Calculations on In5As4Sb in I-4 with MACE-MPA-0 (machine-learned potential) yield a B_0 of 48 GPa.
With rev-vdW-DF2, we obtain for Pt4SSe5Te2 in No. 1 a density of states N(E) averaged over approximately E_F ± 0.4 eV of 0.303 states/eV per atom.
Calculations on the (100) surface of La2Pd4P3 in I-4m2 (6.2 Å film) with hybrid DFT (HSE06) yield a density of states N(E) averaged over approximately E_F ± 0.2 eV of 0.314 states/eV per atom.
Calculations on the RuSbAs(010) surface in No. 14 (thickness t = 6.4 Å) with DFT (PBEsol) yield an ionization energy of 4.82 eV.
With DFT-LDA, we obtain for a (110) surface slab of Ru4CuAl5 (≈9-Å-thick layer, film plane {310} in the underlying cubic frame, outermost Ru exchanged for Ni) a density of states N(E) averaged over approximately E_F ± 0.2 eV of 0.524 states/eV per atom.
Calculations on a Ni atom occupying an Al lattice site in ZnAl2Te4 in No. 111 (1/8 substitution) with DFT (PBEsol) (remark: doubtful: the moment doesn't fit the electron count, so bands are partly filled on this k-mesh) yield a M_tot per cell of 1.897 μ_B and a maximum local spin moment of 0.843 μ_B.
Calculations on the Rb2LiIrH6(11-20) surface in No. 164 (thickness t = 8.9 Å) with DFT (r2SCAN) yield an ionization energy of 4.23 eV.
Calculations on a Cl atom occupying an O lattice site (next to 6 Cd) in Cd4HgO5 in No. 12 (1/15 substitution) with r²SCAN+D3(BJ)-ATM yield a substitution energy of 1.06 eV.
With hybrid DFT (HSE06), we obtain for a neutral Sn vacancy in Pb3SnSe4 in P-1 (32-atom cell, from the pure elements) (remark: doubtful: it includes the strain energy of another functional's geometry) a defect formation enthalpy ΔH_f of 1.60 eV.
With DFT (r2SCAN), we obtain for a neutral P interstitial in CsNbP2O8 in No. 12 (relative to the pure elements, supercell of 36 atoms) a defect formation enthalpy ΔH_f of 3.35 eV.
With hybrid DFT (HSE06), we obtain for NiAgCu2 in No. 160 a density of states N(E) averaged over approximately E_F ± 0.2 eV of 0.228 states/eV per atom and a spin polarization P close to the Fermi level of -2.38 %.
With PBEsol+SOC, we obtain for Pu2Pd2In in No. 127 (remark: not the ground state) a density of states N(E) averaged over approximately E_F ± 0.2 eV of 2.781 states/eV per atom, a maximum local spin moment of 4.685 μ_B and a magnitude of the largest atomic orbital magnetic moment of 2.697 μ_B.